Formula; Symmetry; Functional; Result
RhRuLa4; No. 14; r2SCAN meta-GGA; "Bader partial charge averaged over La sites 1.01 e; Bader partial charge averaged over Ru sites -2.04 e; Bader partial charge averaged over Rh sites -2.00 e"
NiTiScSi2; No. 12; r2SCAN meta-GGA; "Bader partial charge averaged over Sc sites 1.55 e; Bader partial charge averaged over Ti sites 1.28 e; Bader partial charge averaged over Ni sites -0.96 e; Bader partial charge averaged over Si sites -0.93 e"
CuCa; No. 194; r2SCAN+rVV10; "Bader partial charge averaged over Ca sites 1.02 e; Bader partial charge averaged over Cu sites -1.02 e"
Gd5O10Te2Br3; No. 12; r2SCAN meta-GGA; "Bader partial charge averaged over Gd sites 2.17 e; Bader partial charge averaged over Te sites 2.33 e; Bader partial charge averaged over Br sites -0.73 e; Bader partial charge averaged over O sites -1.33 e"
Sn2Ca5As6; No. 55; r2SCAN+rVV10; "Bader partial charge averaged over Ca sites 1.44 e; Bader partial charge averaged over Sn sites 0.60 e; Bader partial charge averaged over As sites -1.40 e"
In2Y2La; No. 63; r2SCAN meta-GGA; "Bader partial charge averaged over La sites 1.05 e; Bader partial charge averaged over Y sites 1.05 e; Bader partial charge averaged over In sites -1.51 e"
Mn3WB4; No. 6; r2SCAN meta-GGA; "Bader partial charge averaged over W sites 0.85 e; Bader partial charge averaged over Mn sites 0.72 e; Bader partial charge averaged over B sites -0.75 e"
NbFr2At6; No. 139; r2SCAN+rVV10; "Bader partial charge averaged over Fr sites 0.81 e; Bader partial charge averaged over Nb sites 1.49 e; Bader partial charge averaged over At sites -0.52 e"
LaEuPd2; Amm2; r2SCAN meta-GGA; "Bader partial charge averaged over La sites 1.40 e; Bader partial charge averaged over Eu sites 1.22 e; Bader partial charge averaged over Pd sites -1.31 e"
Sc3Ru2Ga; P4/mmm; r2SCAN meta-GGA; "Bader partial charge averaged over Sc sites 1.48 e; Bader partial charge averaged over Ru sites -1.65 e; Bader partial charge averaged over Ga sites -1.16 e"
Y8AsP4S3; No. 166; r2SCAN meta-GGA; "Bader partial charge averaged over Y sites 1.82 e; Bader partial charge averaged over As sites -1.89 e; Bader partial charge averaged over P sites -1.99 e; Bader partial charge averaged over S sites -1.57 e"
Cu6Mg6Y; No. 71; r2SCAN meta-GGA; "Bader partial charge averaged over Y sites 1.42 e; Bader partial charge averaged over Mg sites 1.39 e; Bader partial charge averaged over Cu sites -1.62 e"